Calculated properties

crystal & space group & method & highest Γ-point phonon frequency without LO–TO splitting [cm^-1] & wavenumber of the most intense Raman band in the 150–450 cm⁻¹ region [cm^-1] & Raman scattering efficiency of the strongest peak in the 150–450 cm⁻¹ range [10⁻⁹ per cm and steradian] & total Raman efficiency S_tot in the 150–450 cm⁻¹ window without LO lines [10⁻⁹ per cm and steradian] & area of the dominant Raman band in the 150–450 cm⁻¹ window normalised to the whole-spectrum area [%] \\
\hline
Br₃Cl & Pmmn, No. 59 & r2SCAN+rVV10 & 245 & 180 & 4292.0 & 5948.1 & 66 \\